Calculated properties

Crystal & Space group & System & Theory & Remark & Result \\
\hline
rock-salt NpTe & - & - & HSE & - & density of states within about 0.2 eV of the Fermi level 1.468 states/eV per atom; spin polarisation near the Fermi level 76.80 %; largest spin moment on one atom 3.873 μB \\
Ag3TaSSe3 & R3m & - & GGA-PBEsol & - & volume 27.9 Å³/atom \\
Ba3Au8Sn3 & C2/m & - & GGA-PBEsol & - & formation energy -0.56 eV/atom \\
ZnCrAlS4 & Imma & silicon substituting for aluminum (Si_Al), 1 in every 4 substituted & r²SCAN+rVV10 & - & substitution energy 2.51 eV \\
Zn4STeSe2 & Pm & - & LC-ωPBE & - & theoretical band gap 6.64 eV \\
SnHg3Se4 & I-42m & (100) surface, 12.5 Å film & HSE & - & electron affinity 4.10 eV \\
CsGaH4 & Pnma & - & PBEsol+SOC & doubtful: it includes the strain energy of another functional's geometry & formation energy -0.22 eV/atom \\
moncheite (PtTe2) & - & tin substituting for tellurium (Sn_Te), 1 in every 18 substituted & r²SCAN & - & density of states within about 0.4 eV of the Fermi level 0.325 states/eV per atom \\
Ga5AlPNAs4 & Cm & - & r²SCAN & - & mean distance from N to its 4 nearest neighbours 2.099 Å; mean distance from P to its 4 nearest neighbours 2.344 Å \\
Hf2ZrSiC4 & P3m1 & indium substituting for silicon (In_Si), 1 in every 4 substituted & HSE & doubtful: it includes the strain energy of another functional's geometry & substitution energy 1.76 eV \\
Ni6In2C & P4/mmm & neutral N interstitial, 36-atom cell & r²SCAN+rVV10 & doubtful: the cell's symmetry or starting geometry may have kept it from a lower structure & density of states within about 0.4 eV of the Fermi level 0.592 states/eV per atom \\
Hf3Ti2C2N3 & Imm2 & (010) surface, slab thickness = 6.7 Å & HSE12 & - & density of states within about 0.2 eV of the Fermi level 0.197 states/eV per atom \\